PBEsol predicts that K2S2O4ClF [Pm] (under uniaxial strain of -1% in the [100] direction) has a volume per atom of 20.1 Å³ per atom.